{"formula": "bare (0001) face of beta-Si3N4", "case": "surface N atom (bonded to 2 Si, and to In of the adsorbate; 0.2 Å below the adsorbate-free surface's top heavy atom) beside intact adsorbed InMe3, areal coverage of 0.67 per square nanometer", "xc": "r2SCAN ΔSCF on r2SCAN+rVV10 geometries", "remark": "its lab check passed, but had no case like this; the surface is metastable, as it has a lower form; partly dissociated, with a bond stretched by over 18%; at best metastable, as a reacted form is lower", "N 1s BE (vs. E_vac of the adsorbate-free surface, one-point calibration to experiment) [eV]": 402.80, "binding energy offset of the nitrogen 1s photoemission peak from the substrate's own peak [eV]": 0.16, "N 1s XPS shift due to initial-state effects, measured from the substrate's own peak [eV]": 0.50, "N 1s core-level shift from the substrate line (final-state part only) [eV]": -0.34}
{"formula": "fluorinated monoclinic HfO2(-111), with 18.3 F per nm²", "case": "N atom (bonded to 2 C and Si, and to Hf of the surface; one of 2 alike) of intact adsorbed SiMe2(NMe2)2, coverage 0.76 per nm²", "xc": "r2SCAN ΔSCF on r2SCAN+rVV10 geometries", "remark": "its lab check passed, but had no case like this; the surface is metastable, as it has a lower form; a bond of the surface opens", "N 1s BE (vs. E_vac of the adsorbate-free surface, one-point calibration to experiment) [eV]": 406.58}
{"formula": "Ru(0001), with a quarter layer of O in hcp hollows (2×2)", "case": "N atom (in C6H14NSi; bonded to 2 C and Si) of reacted SiH3(NiPr2) (split into C6H14NSi (on O and Ru) and 3 × H (on Ru)), coverage 0.99 per nm²", "xc": "PBEsol ΔSCF on r2SCAN+rVV10 geometries", "remark": "its lab check passed, but had no case like this; other products may be lower", "N 1s core-level binding energy (CLBE, Fermi-level reference, aligned to one measured peak) [eV]": 397.79}
{"formula": "α-cristobalite SiO2(101) slab with single (Q3) silanols at a coverage of 4.9 nm⁻²", "case": "N atom (in a molecule with no bond to the surface; bonded to 2 N; accepting 2 H bonds from O) of intact adsorbed benzotriazole, areal coverage of 0.61 per square nanometer", "xc": "r2SCAN ΔSCF on r2SCAN+rVV10 geometries", "remark": "its lab check passed, but had no case like this", "N 1s BE (vs. E_vac of the adsorbate-free surface, one-point calibration to experiment) [eV]": 406.34}
{"formula": "GaN(10-10), with one NH2 on each top Ga and one H on each top N", "case": "surface N atom (bonded to 2 H and Ga, and to Hf of the adsorbate; 0.1 Å above the adsorbate-free surface's top heavy atom) beside the adsorbed product of the step N-H* + HfCl4 → N-HfCl3* + HCl, coverage 1.01 per nm²", "xc": "HSE06 ΔSCF on r2SCAN+rVV10 geometries", "remark": "its lab check passed, but had no case like this; the product may have lower forms", "N 1s BE (vs. E_vac of the adsorbate-free surface, one-point calibration to experiment) [eV]": 403.09, "binding energy offset of the nitrogen 1s photoemission peak from the substrate's own peak [eV]": 1.91}
{"formula": "gaseous 1,2,4-triazole", "case": "N atom (bonded to 2 C), isolated-molecule calculation", "xc": "HSE06 ΔSCF on r2SCAN+rVV10 geometries", "nitrogen 1s ionisation energy referred to the vacuum level and calibrated against one measured line [eV]": 405.05, "nitrogen 1s core-electron binding energy shift (ΔCEBE) from N bonded to 3 H in gaseous NH3 [eV]": -0.47}
{"formula": "(10-10)-oriented AlN whose outermost Al atoms each carry one NH2 and whose outermost N atoms each carry one H", "case": "surface N atom (bonded to 3 Al, and to Al of the adsorbate; 1.7 Å below the adsorbate-free surface's top heavy atom) beside the adsorbed product of the step N-H* + AlEt3 → N-AlEt2* + C2H6, areal coverage of 1.08 per square nanometer", "xc": "PBEsol ΔSCF on r2SCAN+rVV10 geometries", "remark": "its lab check passed, but had no case like this; the product may have lower forms", "N 1s BE (vs. E_vac of the adsorbate-free surface, one-point calibration to experiment) [eV]": 400.95, "binding energy offset of the nitrogen 1s photoemission peak from the substrate's own peak [eV]": 0.01}
{"formula": "(111)-oriented TiN with one NH on every N site of the next growth layer", "case": "surface N atom (bonded to H and 3 Ti, and to Hf of the adsorbate; 0.1 Å above the adsorbate-free surface's top heavy atom; one of 2 alike) beside the adsorbed product of the step N-H* + Hf(NMe2)4 → N-Hf(NMe2)3* + HNMe2, areal coverage of 1.08 per square nanometer", "xc": "PBEsol ΔSCF on r2SCAN+rVV10 geometries", "remark": "its lab check passed, but had no case like this; an idealized termination; the product may have lower forms", "N 1s core-level binding energy (CLBE, Fermi-level reference, aligned to one measured peak) [eV]": 397.03, "binding energy offset of the nitrogen 1s photoemission peak from the substrate's own peak [eV]": -0.40}
{"formula": "Ir(111)-(2×2)-O (θ = 1/4, fcc sites)", "case": "N atom (bonded to N, and to Ir of the surface) of intact adsorbed N2, areal coverage of 0.98 per square nanometer", "xc": "r2SCAN ΔSCF on r2SCAN+rVV10 geometries", "N 1s core-level binding energy (CLBE, Fermi-level reference, aligned to one measured peak) [eV]": 400.61}
{"formula": "Ge(100)-(2×1) with two H atoms per dimer, one at each end", "case": "N atom (in C9H24HfN3; bonded to 2 C and Hf; one of 3 alike) of the adsorbed product of the step Ge-H* + Hf(NEtMe)4 → Ge-Hf(NEtMe)3* + HNEtMe, areal coverage of 0.78 per square nanometer", "xc": "PBEsol ΔSCF on r2SCAN+rVV10 geometries", "remark": "its lab check passed, but had no case like this; the product may have lower forms", "N 1s BE (vs. E_vac of the adsorbate-free surface, one-point calibration to experiment) [eV]": 402.77}
{"formula": "bare Si(100), with buckled dimers (p(2×2))", "case": "N atom (in C4H10N; bonded to 2 C, and to Si of the surface) of reacted SiH3(NEt2) (split into SiH3 (on Si) and C4H10N (on Si)), coverage 0.85 per nm²", "xc": "PBEsol ΔSCF on r2SCAN+rVV10 geometries", "remark": "its lab check passed, but had no case like this; other products may be lower", "N 1s BE (vs. E_vac of the adsorbate-free surface, one-point calibration to experiment) [eV]": 403.06}
{"formula": "amorphous Ta2O5 between TiN(001) electrodes with 5.2 more O per nm²", "case": "N atom (bonded to 5 Ti at 2.06 to 2.17 Å and 1 Ta at 2.81 Å; in the electrode's outer plane) in a stack", "xc": "LAK ΔSCF on r2SCAN geometries", "remark": "atoms' shifts narrowly missed their lab check; one small model of the interface", "N 1s core-electron binding energy (CEBE) from the Fermi level, with one-line calibration to experiment [eV]": 396.42, "N 1s BE shift vs. the electrode-interior average [eV]": -0.79}
{"formula": "bare a-InGaZnO4", "case": "N atom (bonded to 2 C and Zr, and to Ga of the surface) of intact adsorbed ZrCp(NMe2)3, areal coverage of 0.86 per square nanometer", "xc": "HSE06 ΔSCF on r2SCAN+rVV10 geometries", "remark": "its lab check passed, but had no case like this; one small patch, and a learned potential made the glass; at best metastable, as a reacted form is lower", "N 1s BE (vs. E_vac of the adsorbate-free surface, one-point calibration to experiment) [eV]": 404.16}